Simulation summary

Task: estimate the r²SCAN result for MgAg<sub>3</sub>Al (P2<sub>1</sub>/c, no. 14).
Answer: bulk modulus B<sub>0</sub> 91 GPa

Q: What does r2SCAN+U give for GaV<sub>3</sub>O<sub>9</sub> (C2/c, no. 15)?
A: The bulk modulus B<sub>0</sub> is 44 GPa.

Q: What does r²SCAN give for platinum digermanide (PtGe<sub>2</sub>) (Cmce, no. 64)?
A: The bulk modulus B<sub>0</sub> is 135 GPa.

Q: What does r²SCAN give for Fe<sub>4</sub>Co<sub>8</sub>Ga<sub>3</sub>Si (R-3m, no. 166)?
A: The bulk modulus B<sub>0</sub> is 213 GPa.